First-principles data

## alpha-Zr$_2$N$_2$S(11$\bar{2}$0), thickness t = 3.6 Å
LDA results
remark: doubtful: it includes the strain energy of another functional's geometry
surface energy: 1.8 J m⁻²

## MgBe$_2$P$_2$(11$\bar{2}$0) (P$\bar{3}$m1, #164), thickness t = 5.4 Å
PBEsol results
surface energy: 1.1 J m⁻²

## ZrCu$_3$(0001) (P6$_3$/mmc, #194), thickness t = 6.3 Å
EAM (force field) results
surface energy: 1.2 J m⁻²

## VW$_2$GeSi$_5$(110) (I4mm, #107), thickness t = 6.8 Å
PBEsol results
surface energy: 2.4 J m⁻²